Task: estimate the r2SCAN result for Ca4Po3Te (space group Pm-3m, No. 221) (+3.6% biaxial strain in the (001) plane).
Answer: energy relative to the unstrained cell 22.10 meV/atom and mean in-plane stress, positive in tension 2.607 GPa

Task: estimate the r2SCAN result for D019 YMg3 (space group P63/mmc).
Answer: formation energy -0.10 eV per atom